PET-OMat-S (machine-learned potential) predicts that Cd on the In site (Cd_{In}) in rhombohedral YTl2InBr6 (R3, no. 146) (1 out of 4) has a substitution energy E_sub of 1.03 eV.

r2SCAN gives the (1 0 1) tetragonal Ti5WCo4 surface (P4/mmm, no. 123) (11.8-Å-thick slab) a density of states N(E) averaged over approximately E_F ± 0.2 eV of 1.183 states/eV per atom.

optB88-vdW predicts that the (0 0 1) tetragonal Nb2Ru surface (I4/mmm, no. 139) (4.8-Å-thick slab) has a work function of 3.89 eV.

r2SCAN predicts that the (11-20) surface of K4CdBi2 (R-3m) (6.1 Å film) has a surface energy σ of 0.22 J/m².

LDA predicts that a neutral Mg antisite on the Cu site (Mg_{Cu}) in hexagonal Ba4Mg2RhCu (P-6m2, no. 187) (vs. pure elements, 32 atoms/cell) (remark: doubtful: it includes the strain energy of another functional's geometry) has an E_form of 0.25 eV.

PBEsol+D3 predicts that the (1 0 0) PbFCl-type BaFI surface (11.5-Å-thick slab) has an ionization potential of 4.91 eV.

PBEsol gives the (110) surface of RuFe2Al3 (P4/mmm) (8.2 Å film) a net magnetization of 0.58 μB per atom.

HSE06 gives a neutral Ti vacancy (site 1 of 2) in Ti4CuGaN2 (P-6m2) (32-atom cell, from the pure elements) (remark: doubtful: it includes the strain energy of another functional's geometry) an E_form of 3.43 eV.

r2SCAN predicts that the (0001) rhombohedral MgPd4Sn2 surface (R-3m, no. 166) (7.2-Å-thick slab) has a nearest-neighbor distance averaged over all atoms of 2.627 Å, a distance between the top and bottom atomic planes of the slab of 5.063 Å and a shortest nearest-neighbor distance of 2.532 Å.

optB88-vdW predicts that the (0 1 0) orthorhombic HgZn2O3 surface (Fdd2, no. 43) (5.1-Å-thick slab) (remark: doubtful: it includes the strain energy of another functional's geometry) has a surface energy σ of 1.21 J/m².

PBEsol predicts that orthorhombic Fe5PtPdNi3 (Amm2, no. 38) (remark: without LO-TO splitting) has a top zone-centre optical mode of 278 cm-1.

PBEsol gives As on the Mo site (As_{Mo}) in D019 MoCo3 (P63/mmc, no. 194) (1 out of 6) a density of states N(E) averaged over approximately E_F ± 0.4 eV of 0.983 states/eV per atom, a near-E_F spin polarization of -0.72 %, a total spin moment per cell of 3.233 μB and a maximum local spin moment of 0.222 μB.

MACE-MPA-0 (machine-learned potential) gives orthorhombic Cs2K2Ta3BiO12 (Fmmm, no. 69) an atomic volume of 14.3 Å^3/atom.

optB88-vdW predicts that a neutral Al vacancy (site 1 of 2) in PdAl3 (Pnma) (32-atom cell, Pd-rich) (remark: doubtful: it includes the strain energy of another functional's geometry) has an E_form of 0.33 eV.

WC gives Co2NiPd2Si10 (Immm) (remark: doubtful: it includes the strain energy of another functional's geometry) an enthalpy of mixing ΔH_mix from the Immm end members Co2Ni3Si10 and Co2Pd3Si10 of 6.095 meV per atom.

MACE-MPA-0 (machine-learned potential) gives a neutral vanadium monovacancy (v_{V}) in tetragonal TaV2Mn3 (P4/mmm, no. 123) (vs. pure elements, 24 atoms/cell) an E_form of 3.43 eV.

SevenNet-l3i5+D3(BJ) (machine-learned potential) gives Al5In2GaSb4As4 (P1) an atomic volume of 27.5 Å^3/atom.

PBEsol predicts that P substituting for Bi in BaZn2Bi2 (I4/mmm) (25% P) (remark: doubtful) has a density of states N(E) averaged over approximately E_F ± 0.4 eV of 0.285 states/eV per atom.

PBEsol predicts that trigonal Ga2AlAs3 (P31m, no. 157) has a lowest Γ-point phonon frequency excluding acoustic modes (imaginary reported as negative) of 57.84 cm-1.

r2SCAN predicts that the (1 1 0) orthorhombic In2AlP3 surface (Cmc21, no. 36) (11.9-Å-thick slab) has an ionization potential of 5.64 eV.

SevenNet-l3i5 (machine-learned potential) predicts that the (11-20) surface of SrMgPdAg (R3m) (9.2 Å film) has a surface energy σ of 0.55 J/m².

GAM predicts that Bi on the vanadium site (Bi_{V}) in orthorhombic Rb2VAs2 (Ibam, no. 72) (1 out of 6) has a total spin moment per cell of 4 μB and a maximum local spin moment of 1.587 μB.

r2SCAN+rVV10 predicts that a neutral Ni antisite on the Hf site (Ni_{Hf}) (14-fold site) in hexagonal HfPdNiAl (P-6m2, no. 187) (supercell of 32 atoms) has a density of states N(E) averaged over approximately E_F ± 0.4 eV of 0.535 states/eV per atom.

PBEsol+DMFT predicts that monoclinic MgMn2Cl6 (C2/m, no. 12) (remark: not the ground state) has a maximum dynamically screened moment of a d shell in the paramagnetic state of 4.868 μB and a maximum instantaneous local moment of a d shell of 4.881 μB.